DFT results

triclinic AgMo6Br13 (P-1, no. 2)
functional: r2SCAN+U+rVV10
E_above_hull: 290 meV/atom
crystallographic density D_x: 5.28 g cm⁻³

Ga2CrSbO8 (Cmmm)
functional: r2SCAN+U
Bader volume averaged over Ga sites: 6.9 Å^3
Bader volume averaged over Cr sites: 6.4 Å^3
Bader volume averaged over Sb sites: 8.9 Å^3
Bader volume averaged over O sites: 11.6 Å^3

tetragonal NaTlCdF6 (P42nm, no. 102)
functional: r²SCAN
average partial charge on sodium by Bader partitioning: 0.91 e
average partial charge on thallium by Bader partitioning: 1.95 e
average partial charge on cadmium by Bader partitioning: 1.53 e
average partial charge on fluorine by Bader partitioning: -0.73 e

tetragonal Rh2IrPt9 (P4/mmm, no. 123)
functional: r²SCAN
remark: metallic, and in good metals electrons carry most of the heat
B/G: 3.08
P-wave velocity V_P: 4.36 km s⁻¹
transverse wave speed c_T: 2.07 km s⁻¹
average elastic wave velocity v_m: 2.33 km s⁻¹
Θ_D: 282 K
amorphous limit of the lattice thermal conductivity: 0.78 W/(m K)

CdI2-type hafnium(IV) telluride
functional: r2SCAN+rVV10
compression modulus: 28 GPa

La3Ru2Cu2Ge4 (Immm)
functional: r²SCAN
unscreened intraband plasma energy: 2.65 eV
minimum Drude plasma frequency over polarization directions: 2.48 eV
energy of the lowest plasmon mode: 14.06 eV
fraction of incident sunlight absorbed by an opaque specimen: 51 %
light transmittance τ_v of a 10 nm layer: 29 %
hyperbolic window width: 0.00 eV

Pd4Si (Cmmm)
functional: r²SCAN
R at λ = 450 nm: 52 %
R at λ = 550 nm: 52 %
R at λ = 633 nm: 53 %
R at λ = 650 nm: 54 %

tetragonal SrLa2YFe (P4/mmm, no. 123)
functional: r²SCAN
net spin moment: 0.00 Bohr magnetons per atom

hexagonal TlScS2 (P63/mmc, no. 194)
functional: r2SCAN shifted to the HSE06 gap
refractive index extrapolated to infinite wavelength: 2.71
electronic part of the relative permittivity (ε_el): 7.33
real refractive index (589 nm): 2.92
optical birefringence (λ → ∞): 0.096
589 nm birefringence: 0.112
threshold energy for direct absorption of 1 per micrometer: 3.23 eV

triclinic Y6MnBr10 (P-1, no. 2)
functional: r2SCAN+rVV10 shifted to the HSE06 gap
computed energy difference ΔE (absorption onset minus band gap): 0.13 eV
threshold energy for direct absorption of 10 per micrometer: 1.62 eV
direct absorption coefficient at 589 nm: 11 per μm
ideal solar cell efficiency η (thickness L = 0.5 μm, direct absorption): 13.1 %

triclinic C12H24N2O6S2V (P1, no. 1)
functional: r2SCAN+rVV10
elastic modulus c45: 0.3 GPa
elastic modulus c46: 1.8 GPa
elastic modulus c56: 1.3 GPa

tetragonal ZnGa2Te4 (zinc gallium telluride) (P-42m, no. 111)
functional: r2SCAN+rVV10
electron density-of-states effective mass: 0.41 m0
effective density of states in the conduction band at 300 K: 6.5e+18 cm^-3
energy distance from the lowest conduction band to the next: 0.00 eV
effective mass (holes): 0.53 m0
m_dh*: 2.0 m0
N_V (300 K): 6.9e+19 cm^-3